At the DFT-r2SCAN level, the tetragonal Nb$_{2}$MnSi$_{2}$ (1 0 0) surface [P4/mbm] (6.3 Å slab) (remark: not the ground state) shows a work function of 4.03 eV.
At the DFT (LDA) level, tetragonal BaAgGa$_{3}$ [I4mm] shows a density of states within about 0.2 eV of the Fermi level of 0.431 states/eV per atom.
According to DFT-HSE06, a (0001) surface slab of nickel monoselenide (NiSe) (approx. thickness 8 Å, Te instead of the outermost Se) has a calculated band gap of 0.00 eV.
According to DFT-HSE06, a neutral Ca vacancy defect (10-fold site) in triclinic SrCa$_{3}$Rh [P$\bar{1}$] (relative to the pure elements, supercell of 30 atoms) (remark: doubtful: it includes the strain energy of another functional's geometry) has a defect formation energy of 1.52 eV.
According to DFT-r2SCAN, Ag2In2S3O [Pm] has a volume of 20.3 Å³ per atom.
According to GAM, MgIn4Ga4 [I4/mmm] has a calculated band gap of 0.00 eV.
At the r2SCAN+D3(BJ) level, tetragonal ordered Sn$_{0.125}$Ge$_{0.75}$Si$_{0.125}$ [I$\bar{4}$] shows a calculated band gap of 0.39 eV.
At the DFT-r2SCAN level, a Cd substitutional on Al (site 2 of 3) in triclinic Al3GaInP5 [No. 1] (1 out of 12) shows a lattice constant a of 3.921 Å, a lattice constant b of 5.606 Å, a lattice constant c of 10.39 Å, a mean distance from the doped site to its 4 nearest neighbours of 2.533 Å and a change in volume per atom of 0.828 %.
According to DFT-PBEsol, orthorhombic B$_{2}$NP [Pmn2$_{1}$] has a bulk modulus of 228 GPa.
According to DFT-HSE06, Hf incorporated on the Sn sublattice in tetragonal distrontium stannate (Sr$_{2}$SnO$_{4}$) [P4$_{2}$/ncm] (sublattice concentration 1/4) (remark: doubtful: it includes the strain energy of another functional's geometry) has a substitution energy of -5.77 eV.
At the DFT-PBEsol level, the orthorhombic perovskite SmRhO$_{3}$ (1 0 0) surface (5.7 Å slab) shows a work function of 4.34 eV.
At the mBEEF level, Cd incorporated on the Li sublattice in layered LiRhO$_{2}$ (sublattice concentration 1/13) (remark: doubtful: the moment doesn't fit the electron count, so bands are partly filled on this k-mesh) shows a net spin moment of the cell of 0.857 μB and a largest spin moment on one atom of 0.080 μB.